crystal	symmetry	case	experiment	theory	remark	computed band gap [eV]
BaPbSn2O6	P4/mmm	+1.6% biaxial strain in the (001) plane	-	DFT (PBE)	-	0.46
potassium lanthanum tin oxide (KLaSn2O6)	P4/mmm	biaxial ε_∥ = +2%, (110) plane	-	DFT (PBE)	doubtful	0.92
ordered Si1.5Ge0.5C	P3m1	at 1.5 GPa	-	DFT (PBE)	-	0.00
lead aluminum zirconium oxide (PbAl2ZrO6)	R32	-	-	r2SCAN meta-GGA	-	2.43
Pt2NiPdGe2Si2	Pm	-	-	r2SCAN meta-GGA	-	0.00
GaAs	P63mc	on the lattice of GaP	GaAs (phase not stated): band gap 1.42 eV (approximate, undoped)	DFT (PBEsol)	-	0.92
hafnium zirconium nitride (HfZr5N6)	P-6m2	biaxial ε_∥ = +2%, (10-10) plane	-	r2SCAN meta-GGA	-	0.00
tantalum tungsten oxide (TaWO4)	P-6m2	biaxial ε_∥ = -1.5%, (0001) plane	-	DFT (PBEsol)	-	0.00
Fe2Co2PdPtMnNi	R3m	at 6 GPa	-	DFT (PBE)	-	0.00
hafnium cobalt ruthenium boride (Hf3CoRu2B3)	Amm2	biaxial ε_∥ = +1%, (100) plane	-	DFT (PBEsol)	-	0.00
aluminum scandium nitride (Al2ScN3)	P3m1	+4.5% [1-100] uniaxial strain	-	vdW-DF2	-	3.18
hexagonal mercuric oxide	-	-	HgO (Pnma): band gap 2.2 eV	HSE06 hybrid DFT	-	2.27